First-principles data

- MgVPd2 (space group No. 123): PBEsol bulk resistivity × MFP, basal plane 9.478 10⁻¹⁶ Ω m², ρλ along the c-axis 12.13 10⁻¹⁶ Ω m², Poisson's ratio (Voigt–Reuss–Hill average) 0.284, longitudinal sound speed in the polycrystalline material 5.484 km/s, polycrystalline transverse sound velocity 3.014 km/s, θD from elastic constants 409.9 K
- Hf4NiAl (space group No. 97): PBEsol bulk resistivity × MFP, basal plane 21.36 10⁻¹⁶ Ω m², ρλ along the c-axis 12.29 10⁻¹⁶ Ω m², Poisson's ratio (Voigt–Reuss–Hill average) 0.414, longitudinal sound speed in the polycrystalline material 3.636 km/s, polycrystalline transverse sound velocity 1.390 km/s, θD from elastic constants 177.8 K
- Ni2Ga2Sn (space group P-3m1): PBEsol bulk resistivity × MFP, basal plane 13.22 10⁻¹⁶ Ω m², ρλ along the c-axis 19.16 10⁻¹⁶ Ω m², Poisson's ratio (Voigt–Reuss–Hill average) 0.312, longitudinal sound speed in the polycrystalline material 4.775 km/s, polycrystalline transverse sound velocity 2.494 km/s, θD from elastic constants 336.1 K
- MoAs (space group P-6m2): PBEsol bulk resistivity × MFP, basal plane 13.56 10⁻¹⁶ Ω m², ρλ along the c-axis 10.27 10⁻¹⁶ Ω m²